First-principles data

a free-standing (0001) film of 7 cation layers cut from wurtzite (P63mc) AlN (2×2 cell, with 3 × (OH⁻ added on the positive face and H⁺ added on the negative face) per 33 Å² cell) was studied in r²SCAN+rVV10 (remark: not checked against measurements), where its E_surf (mean of both faces, relative to the crystal and free H2O at 0 K) equals -0.04 J/m^2, its E_rel (refs. bulk P63mc WZ and free H2O, 0 K) equals -5.4 meV per cation and its reaction energy ΔE per +/− charge pair deposited on the surfaces of the adsorbate-free slab, with H2O as reactant (negative if downhill) equals -5.670 eV. Within r²SCAN on r²SCAN+rVV10 geometries, the 10-cation-layer rutile (P42/mnm) TiO2(001) slab in vacuum (2×2 cell, with 2 H2O taken up on each face per 84 Å² cell) (remark: the same calculation in r2SCAN+rVV10 missed its lab check) is found to have an E_surf (mean of both faces, relative to the crystal and free H2O at 0 K) of 0.93 J/m^2 and an adsorption energy per H2O relative to the bare film (negative if favorable) of -1.331 eV. Within r²SCAN+rVV10, a substrate-free Hf0.5Zr0.5O2 film with a thickness of 6 cation layers, cut parallel to the (100) plane of the polar Pca21 crystal (polar axis c, Hf and Zr in alternate planes, with 2 × (O added as a peroxide) on each face per 26 Å² cell) (remark: not checked against measurements) is found to have an E_surf (mean of both faces, relative to the crystal and free O2 at 0 K) of 2.26 J/m^2, an energy with respect to the bulk monoclinic (P21/c) phase and isolated O2 at 0 K of 637.2 meV per cation, a polymorph energy of the bulk from which the slab was cut, measured from the monoclinic (P21/c) bulk of 38.7 meV per cation, a chemisorption energy per O from O2 as a peroxo species on the bare film (negative when favoured) of 0.304 eV, a vacuum level step across the film (positive-polarization side minus negative-polarization side) of -0.15 eV and a change in ionization potential relative to the bare film (from the bulk VBM, averaged over both surfaces) of 1.17 eV. Within RPBE//rev-vdW-DF2, orthorhombic NiSi (201) [Pnma] (outer planes as cut: Ni/Si/Ni/Ni at depths of 0.0/0.2/0.3/1.1 Å, axes: 5.2 × 3.4 × 5.6 Å) (remark: not checked against measurements) is found to have an E_surf (at mid-range chemical potentials) of 2.11 J/m^2.